Si [Fd-3m], Rh at an Si lattice site, negative Frank partial (vacancy type),, Burgers vector 1/3⟨111⟩, line along ⟨110⟩, fault plane (111), core structure: 5/7 ring, with every atom fourfold, one defect per 15.4 Å of line
functional: HSE06 on r2SCAN geometries
remark: the same calculation in r2SCAN missed its lab check
binding energy to the dislocation (positive = attractive) for a mid-gap Fermi level, charge state 0 at the core and +1 in the bulk: 1.61 eV
defect–dislocation binding energy for q = +1, positive for attraction: 1.39 eV
defect–dislocation binding energy for q = 0, positive for attraction: 1.62 eV
defect–dislocation binding energy for q = -1, positive for attraction: 1.76 eV

GaAs [F-43m], Te substituting for As at the Ga-core vacancy-type Frank partial dislocation, b = 1/3⟨111⟩, line direction ⟨110⟩, stacking fault on (111), lowest-energy core structure found, one defect per 16.0 Å of dislocation line
functional: HSE06 on r2SCAN geometries
remark: the same calculation in r2SCAN missed its lab check in Si; includes the potential of a charged line, which depends on the cell
binding energy to the dislocation (positive = attractive) at a Fermi level 0.1 eV above the VBM: 0.37 eV
binding energy to the dislocation (positive = attractive) at a Fermi level 1.22 eV above the VBM: 0.37 eV